Crystal, Case, Functional, Remark, Result
(2×1)-reconstructed Si0.5Ge0.5(100) surface with each dimer atom terminated by one hydrogen atom, "etch step (*Ge)(*Si)Si(OH)2 + H2O(g) → (*Si)Si(OH)3 + *GeH (H2O breaking the Si-Ge back bond; once the site has reacted with 1 H2O), at the Si that starts bonded to O at 1.64, O at 1.65, Si at 2.36 and Ge at 2.40 Å, whose 2.40 Å bond breaks, 1.22 nm² cell", r²SCAN+rVV10, one random arrangement of the alloy, zero-point energy correction to the barrier relative to the adsorbed reactant -0.01 eV; ZPE(TS) − ZPE(separated reactants) 0.09 eV; ZPE correction to the reactant adsorption energy 0.1 eV; zero-point vibrational energy (ZPVE) contribution to the reaction energy from isolated reactants to product 0.02 eV
α-cristobalite SiO2(101) with 4.9 single silanols per nm², "etch step (*O)3SiBr + HF(g) + H2O(g) → (*O)2SiBrF + *OH + H2O(g) (HF breaking the Si-O back bond, with H2O as the proton's relay), 1.63 nm² cell", r²SCAN+rVV10, -, zero-point energy correction to the barrier relative to the adsorbed reactant -0.02 eV; ZPE(TS) − ZPE(separated reactants) 0.16 eV; ZPE contribution to E_coads of both molecules before reaction 0.18 eV; ZPE contribution to the overall reaction energy (reactants and products both separated) 0.11 eV
"H-covered Si(001)-2×1, strained by −3.0% in its plane", "reaction H* + H* → H2(g) (recombinative desorption) with one atom from each of two neighbouring top atoms that aren't dimerised (SiH-H and SiH-H), 2.22 nm² cell", r²SCAN+rVV10, -, zero-point vibrational energy correction to the barrier height -0.10 eV; zero-point energy correction to the reaction energy to the separated products -0.15 eV
β-Si3N4(0001) with mixed NH2 (6.0 per nm²) and NH (6.0 per nm²) termination, "reaction N-H* + HfCp(NMe2)3 → N-Hf(NMe2)3* + CpH (first ligand exchange), 1.50 nm² cell", r²SCAN+rVV10, -, "ZPE correction to the activation barrier, relative to the adsorbed state -0.18 eV; ΔZPE of the transition state relative to the separated reactants -0.16 eV; zero-point energy correction to the adsorption energy before reaction 0.02 eV; ΔE_ZPE of the overall reaction, from separated reactants to separated products -0.09 eV"
clean (110) surface of InP, "reaction Si (adatom) + In (top layer) → Si (top layer) + In (adatom) (an adatom's exchange into the top layer), 1.47 nm² cell", r²SCAN+rVV10, -, zero-point vibrational energy correction to the barrier height -0.01 eV; change in the calculated reaction energy on including ZPE 0.01 eV
OH-terminated α-Al2O3(0001) with a bridging-OH coverage of 15.3 per nm², "reaction O-H* + Hf(MeCp)2Me(OMe) → O-Hf(MeCp)2(OMe)* + CH4 (first ligand exchange), 1.37 nm² cell", r²SCAN+rVV10, -, "ZPE correction to the activation barrier, relative to the adsorbed state -0.13 eV; ΔZPE of the transition state relative to the separated reactants -0.12 eV; zero-point energy correction to the adsorption energy before reaction 0.02 eV; ΔE_ZPE of the overall reaction, from separated reactants to separated products -0.09 eV"
clean (11-20) surface of GaN, "reaction Mg(C5H5)2(g) → MgC5H5* + C5H5* (dissociative adsorption; MgC5H5 goes to the Ga atom and C5H5 to the N atom) at two top atoms that surface each other across a trough (bare Ga and bare N), 1.14 nm² cell", r²SCAN+rVV10, crowded by its periodic images; the saddle covers only a later part of the step, "ZPE correction to the activation barrier, relative to the adsorbed state -0.05 eV; ΔZPE of the transition state relative to the separated reactants -0.05 eV"
bare Rh(111), "reaction Cu(acac)2 → Cu(acac)* + acac* (dissociative adsorption), 0.99 nm² cell", r²SCAN+rVV10, crowded by its periodic images; r2SCAN+rVV10's magnetism here may be an artefact; the saddle covers only a later part of the step, "zero-point correction to the activation barrier, from the start of the path -0.01 eV; ΔZPE of the transition state relative to the separated reactants -0.10 eV"